Simulation summary

When rutile TiO2 with 1 Hf for Ti in 8 formula units ((101) film clamped to the lattice of RuO2, space group P-1, the ideal rutile cell's axes, single domain at 0 K and fixed strain) is calculated with LDA (remark: the same calculation in r2SCAN+rVV10 missed its lab check; for one orientation of the dopants; undoped rutile TiO2 comes out much too soft), the permittivity between fields of ±1 MV/cm (normal to the film) is 216, the polarization induced by 1 MV/cm (normal to the film) is 19.04 μC/cm² and the energy density stored at 1 MV/cm (normal to the film) is 7.26 J/cm³.
When Ca-alloyed BaZrO3 perovskite with 4 Ca on the Ba sublattice per 8 formula units (one quasi-random cell, stress-free, space group Pm, pseudocubic axes a ≤ b ≤ c, single domain at 0 K and fixed strain) is calculated with GGA-PBEsol (remark: not checked against measurements; the perovskite cell's tilts and polarity may come from its cation order; the cell is polar, so this may be a frozen ferroelectric's response), the permittivity between fields of ±1 MV/cm (along b) is 57.7, the polarization induced by 1 MV/cm (along b, in the stiffer sense) is 4.96 μC/cm², the energy density stored at 1 MV/cm (along b, in the stiffer sense) is 2.53 J/cm³, the polarization induced by 1 MV/cm (along b, in the softer sense) is 5.08 μC/cm² and the energy density stored at 1 MV/cm (along b, in the softer sense) is 2.62 J/cm³.
We ran LDA on an anatase TiO2 supercell of 8 formula units with 1 Ta substituting for Ti and 1 N for O (T = 0 K, single domain, strain fixed at the zero-stress geometry, most favorable configuration found, SG Cm, ideal anatase cell axes, a ≤ b) (remark: the same calculation in r2SCAN+rVV10 missed its lab check) and found that its permittivity between fields of ±1 MV/cm (along b) is 59.1, its polarization induced by 1 MV/cm (along b, in the stiffer sense) is 5.14 μC/cm², its energy density stored at 1 MV/cm (along b, in the stiffer sense) is 2.55 J/cm³, its polarization induced by 1 MV/cm (along b, in the softer sense) is 5.15 μC/cm² and its energy density stored at 1 MV/cm (along b, in the softer sense) is 2.56 J/cm³.
When a rutile (001) TiO2/ZrO2 SL (5 and 1 cation planes in turn, stress-free, space group Cmcm, the ideal rutile cell's axes a ≤ b, single domain at 0 K and fixed strain) is calculated with r2SCAN+rVV10 with PBEsol's Born charges and ε∞ (remark: this method missed its lab check; the rutile cell can't hold a distortion that may lower it; undoped rutile TiO2 comes out much too soft), the permittivity between fields of ±1 MV/cm (normal to the layers) is 252, the polarization induced by 1 MV/cm (normal to the layers) is 22.18 μC/cm² and the energy density stored at 1 MV/cm (normal to the layers) is 8.24 J/cm³.
When rutile TiO2 with 1 Pb for Ti and 1 O vacancy in 12 formula units (lowest arrangement found, stress-free, space group Pm, the ideal rutile cell's axes a ≤ b, single domain at 0 K and fixed strain) is calculated with GGA-PBEsol (remark: the same calculation in r2SCAN+rVV10 missed its lab check; the rutile cell is partly reconstructed; the rutile cell can't hold a distortion that may lower it; seems to include a switch that may be irreversible; the cell is polar, so this may be a frozen ferroelectric's response; undoped rutile TiO2 comes out much too soft), the permittivity between fields of ±1 MV/cm (along c) is 218, the polarization induced by 1 MV/cm (along c, in the stiffer sense) is 15.38 μC/cm², the energy density stored at 1 MV/cm (along c, in the stiffer sense) is 7.62 J/cm³, the polarization induced by 1 MV/cm (along c, in the softer sense) is 23.10 μC/cm² and the energy density stored at 1 MV/cm (along c, in the softer sense) is 9.45 J/cm³.
When Ba-alloyed SrTiO3 perovskite with 3 Ba on the Sr sublattice per 4 formula units (lowest arrangement found, (110) film at -2% biaxial strain, space group Pmm2, pseudocubic axes a ≤ b, single domain at 0 K and fixed strain) is calculated with LDA (remark: the same calculation in r2SCAN+rVV10 missed its lab check; for one orientation of the dopants; seems to include a switch that may be irreversible; the cell is polar, so this may be a frozen ferroelectric's response; omits the quantum motion that keeps real SrTiO3 non-polar), the permittivity between fields of ±1 MV/cm (normal to the film) is 333, the polarization induced by 1 MV/cm (normal to the film, in the stiffer sense) is 6.02 μC/cm² and the energy density stored at 1 MV/cm (normal to the film, in the stiffer sense) is 2.78 J/cm³.
When anatase TiO2 co-doped with 1 Mg and 2 Ta on Ti sites per 8 formula units (T = 0 K, single domain, strain fixed at the zero-stress geometry, most favorable configuration found, SG Cm, ideal anatase cell axes, a ≤ b) is calculated with r2SCAN+rVV10 with PBEsol's Born charges and ε∞ (remark: this method missed its lab check; the cell is polar, so this may be a frozen ferroelectric's response), the permittivity between fields of ±1 MV/cm (along b) is 65.1, the polarization induced by 1 MV/cm (along b, in the stiffer sense) is 5.52 μC/cm², the energy density stored at 1 MV/cm (along b, in the stiffer sense) is 2.57 J/cm³, the polarization induced by 1 MV/cm (along b, in the softer sense) is 5.83 μC/cm² and the energy density stored at 1 MV/cm (along b, in the softer sense) is 2.71 J/cm³.
When perovskite LaAlO3 ((001) film at +2% biaxial strain, space group Imma, pseudocubic axes a ≤ b, single domain at 0 K and fixed strain) is calculated with r2SCAN+rVV10 with PBEsol's Born charges and ε∞ (remark: not checked against measurements), the permittivity between fields of ±1 MV/cm (normal to the film) is 24.1, the polarization induced by 1 MV/cm (normal to the film) is 2.04 μC/cm² and the energy density stored at 1 MV/cm (normal to the film) is 1.02 J/cm³.
We ran LDA on anatase TiO2 co-doped with 1 Be and 2 Ta on Ti sites per 8 formula units (most stable ordering identified (P1), optimized at zero stress, undistorted anatase axes labeled so that a ≤ b, single-domain state at 0 K and fixed strain) (remark: the same calculation in r2SCAN+rVV10 missed its lab check; the cell is polar, so this may be a frozen ferroelectric's response) and found that its permittivity between fields of ±1 MV/cm (along b) is 43.9, its polarization induced by 1 MV/cm (along b, in the stiffer sense) is 3.76 μC/cm², its energy density stored at 1 MV/cm (along b, in the stiffer sense) is 1.86 J/cm³, its polarization induced by 1 MV/cm (along b, in the softer sense) is 3.83 μC/cm² and its energy density stored at 1 MV/cm (along b, in the softer sense) is 1.91 J/cm³.
When Ga-substituted rutile TiO2 (8-f.u. supercell, 2 Ga_Ti, 1 oxygen vacancy) (most stable configuration found, (110)-oriented film, -2% in-plane biaxial strain, Cm symmetry, axes of the ideal rutile cell, a ≤ b, monodomain, fixed strain, 0 K) is calculated with GGA-PBEsol (remark: the same calculation in r2SCAN+rVV10 missed its lab check; for one orientation of the dopants; seems to include a switch that may be irreversible; the cell is polar, so this may be a frozen ferroelectric's response; undoped rutile TiO2 comes out much too soft), the permittivity between fields of ±1 MV/cm (normal to the film) is 137, the polarization induced by 1 MV/cm (normal to the film, in the stiffer sense) is 8.93 μC/cm² and the energy density stored at 1 MV/cm (normal to the film, in the stiffer sense) is 4.23 J/cm³.
We ran LDA on rutile-type TiO2 with 1 substitutional La on the Ti sublattice and 1 interstitial H per 8-formula-unit cell (configuration: lowest energy found, geometry: stress-free, space group: P1, axes: ideal rutile with a ≤ b, single domain, 0 K, fixed strain) (remark: the same calculation in r2SCAN+rVV10 missed its lab check; the rutile cell is partly reconstructed; undoped rutile TiO2 comes out much too soft) and found that its permittivity between fields of ±1 MV/cm (along c) is 47.3, its polarization induced by 1 MV/cm (along c, in the stiffer sense) is 3.97 μC/cm², its energy density stored at 1 MV/cm (along c, in the stiffer sense) is 1.97 J/cm³, its polarization induced by 1 MV/cm (along c, in the softer sense) is 4.23 μC/cm² and its energy density stored at 1 MV/cm (along c, in the softer sense) is 2.14 J/cm³.
When rutile-structured TiO2 with 4 gallium substituted for titanium and 2 missing oxygen atoms per 8 formula units (configuration: lowest energy found, geometry: stress-free, space group: P1, axes: ideal rutile with a ≤ b, single domain, 0 K, fixed strain) is calculated with GGA-PBEsol (remark: the same calculation in r2SCAN+rVV10 missed its lab check; the rutile cell is probably only metastable; undoped rutile TiO2 comes out much too soft), the permittivity between fields of ±1 MV/cm (along a) is 32.3, the polarization induced by 1 MV/cm (along a, in the stiffer sense) is 2.67 μC/cm², the energy density stored at 1 MV/cm (along a, in the stiffer sense) is 1.32 J/cm³, the polarization induced by 1 MV/cm (along a, in the softer sense) is 2.87 μC/cm² and the energy density stored at 1 MV/cm (along a, in the softer sense) is 1.46 J/cm³.
When C-alloyed SrTiO3 perovskite with 1 C on the Ti sublattice per 8 formula units (stress-free, space group P1, pseudocubic axes a ≤ b ≤ c, single domain at 0 K and fixed strain) is calculated with LDA (remark: the same calculation in r2SCAN+rVV10 missed its lab check; the cell is polar, so this may be a frozen ferroelectric's response; omits the quantum motion that keeps real SrTiO3 non-polar), the permittivity between fields of ±1 MV/cm (along b) is 91.1, the polarization induced by 1 MV/cm (along b, in the stiffer sense) is 7.67 μC/cm², the energy density stored at 1 MV/cm (along b, in the stiffer sense) is 3.62 J/cm³, the polarization induced by 1 MV/cm (along b, in the softer sense) is 8.29 μC/cm² and the energy density stored at 1 MV/cm (along b, in the softer sense) is 3.90 J/cm³.
We ran r2SCAN+rVV10 with PBEsol's Born charges and ε∞ on a rocksalt-structured MgO/BeO superlattice with (001) interfaces (3 and 1 cation planes in turn, stress-free, space group P21, pseudocubic axes a ≤ b, single domain at 0 K and fixed strain) (remark: not checked against measurements; functionals give different space groups; r2SCAN+rVV10 misses the rise in permittivity seen in real (Be,Mg)O films) and found that its permittivity between fields of ±1 MV/cm (normal to the layers) is 12.0, its polarization induced by 1 MV/cm (normal to the layers) is 0.97 μC/cm² and its energy density stored at 1 MV/cm (normal to the layers) is 0.48 J/cm³.
When In-substituted rutile TiO2 (8-f.u. supercell, 2 In_Ti, 1 oxygen vacancy) (minimum-energy arrangement among those tried, cell and ions relaxed to zero stress, Imm2, a ≤ b along the undistorted rutile axes, single-domain state, fixed cell, 0 K) is calculated with GGA-PBEsol (remark: the same calculation in r2SCAN+rVV10 missed its lab check; undoped rutile TiO2 comes out much too soft), the permittivity between fields of ±1 MV/cm (along b) is 36.5, the polarization induced by 1 MV/cm (along b, in the stiffer sense) is 3.12 μC/cm², the energy density stored at 1 MV/cm (along b, in the stiffer sense) is 1.55 J/cm³, the polarization induced by 1 MV/cm (along b, in the softer sense) is 3.16 μC/cm² and the energy density stored at 1 MV/cm (along b, in the softer sense) is 1.58 J/cm³.
When a perovskite (CaTiO3)_8 cell with 1 Ca missing and Ta occupying 2 of the Ti positions (minimum-energy configuration among those sampled, fully optimized, P1 symmetry, a ≤ b ≤ c in pseudocubic notation, monodomain, clamped-cell response at 0 K) is calculated with GGA-PBEsol (remark: the same calculation in r2SCAN+rVV10 missed its lab check; the cell is polar, so this may be a frozen ferroelectric's response; r2SCAN+rVV10 overestimates undoped CaTiO3's permittivity), the permittivity between fields of ±1 MV/cm (along b) is 110, the polarization induced by 1 MV/cm (along b, in the stiffer sense) is 9.22 μC/cm², the energy density stored at 1 MV/cm (along b, in the stiffer sense) is 4.21 J/cm³, the polarization induced by 1 MV/cm (along b, in the softer sense) is 10.17 μC/cm² and the energy density stored at 1 MV/cm (along b, in the softer sense) is 4.71 J/cm³.
When the Ruddlesden–Popper (RP) compound Ca2ZrO4 ((001) film at 0% biaxial strain, space group Pbca, the ideal Ruddlesden-Popper cell's axes a ≤ b, single domain at 0 K and fixed strain) is calculated with LDA (remark: not checked against measurements), the permittivity between fields of ±1 MV/cm (normal to the film) is 15.0, the polarization induced by 1 MV/cm (normal to the film) is 1.24 μC/cm² and the energy density stored at 1 MV/cm (normal to the film) is 0.62 J/cm³.
When the Ruddlesden–Popper (RP) compound Sr2TiO4 (single-domain I4/mmm phase at 0 K, (001) thin film with +0.5% in-plane biaxial strain, axes as in the undistorted RP cell, a ≤ b, strain held fixed) is calculated with r2SCAN+rVV10 with PBEsol's Born charges and ε∞ (remark: this method missed its lab check), the permittivity between fields of ±1 MV/cm (normal to the film) is 18.6, the polarization induced by 1 MV/cm (normal to the film) is 1.56 μC/cm² and the energy density stored at 1 MV/cm (normal to the film) is 0.79 J/cm³.
We ran LDA on rutile TiO2 ((001) film clamped to the lattice of IrO2, space group P42/mnm, the ideal rutile cell's axes a ≤ b, single domain at 0 K and fixed strain) (remark: the same calculation in r2SCAN+rVV10 missed its lab check; undoped rutile TiO2 comes out much too soft) and found that its permittivity between fields of ±1 MV/cm (normal to the film) is 196, its polarization induced by 1 MV/cm (normal to the film) is 17.30 μC/cm² and its energy density stored at 1 MV/cm (normal to the film) is 8.39 J/cm³.
We ran LDA on a perovskite (SrTiO3)_4 cell with 1 O missing and Al occupying 2 of the Ti positions (lowest arrangement found, stress-free, space group P4/mmm, pseudocubic axes a ≤ b ≤ c, single domain at 0 K and fixed strain) (remark: the same calculation in r2SCAN+rVV10 missed its lab check; omits the quantum motion that keeps real SrTiO3 non-polar) and found that its permittivity between fields of ±1 MV/cm (along c) is 60.1, its polarization induced by 1 MV/cm (along c) is 5.23 μC/cm² and its energy density stored at 1 MV/cm (along c) is 2.56 J/cm³.
When Al-substituted rutile TiO2 (8-f.u. supercell, 2 Al_Ti, 1 oxygen vacancy) (most stable configuration found, (001)-oriented film, +1% in-plane biaxial strain, Cm symmetry, axes of the ideal rutile cell, a ≤ b, monodomain, fixed strain, 0 K) is calculated with LDA (remark: the same calculation in r2SCAN+rVV10 missed its lab check; undoped rutile TiO2 comes out much too soft), the permittivity between fields of ±1 MV/cm (normal to the film) is 69.1, the polarization induced by 1 MV/cm (normal to the film, in the stiffer sense) is 5.79 μC/cm² and the energy density stored at 1 MV/cm (normal to the film, in the stiffer sense) is 2.82 J/cm³.
When rutile TiO2 with 2 Er for Ti and 1 O vacancy in 8 formula units (lowest arrangement found, stress-free, space group Imm2, the ideal rutile cell's axes a ≤ b, single domain at 0 K and fixed strain) is calculated with GGA-PBEsol (remark: the same calculation in r2SCAN+rVV10 missed its lab check; undoped rutile TiO2 comes out much too soft), the permittivity between fields of ±1 MV/cm (along c) is 42.6, the polarization induced by 1 MV/cm (along c) is 3.68 μC/cm² and the energy density stored at 1 MV/cm (along c) is 1.82 J/cm³.
We ran r2SCAN+rVV10 with PBEsol's Born charges and ε∞ on Ta-doped anatase TiO2 (4 Ta on Ti sites and 1 Ti vacancy per 12 formula units) (most stable ordering identified (P1), optimized at zero stress, undistorted anatase axes labeled so that a ≤ b, single-domain state at 0 K and fixed strain) (remark: this method missed its lab check) and found that its permittivity between fields of ±1 MV/cm (along b) is 52.7, its polarization induced by 1 MV/cm (along b, in the stiffer sense) is 4.45 μC/cm², its energy density stored at 1 MV/cm (along b, in the stiffer sense) is 2.19 J/cm³, its polarization induced by 1 MV/cm (along b, in the softer sense) is 4.70 μC/cm² and its energy density stored at 1 MV/cm (along b, in the softer sense) is 2.35 J/cm³.
When TiO2 (anatase) ((001)-oriented film under -2% biaxial strain, space group I41/amd, axes of the ideal anatase cell with a ≤ b, single domain, 0 K, constant strain) is calculated with GGA-PBEsol (remark: the same calculation in r2SCAN+rVV10 missed its lab check), the permittivity between fields of ±1 MV/cm (normal to the film) is 29.1, the polarization induced by 1 MV/cm (normal to the film) is 2.49 μC/cm² and the energy density stored at 1 MV/cm (normal to the film) is 1.24 J/cm³.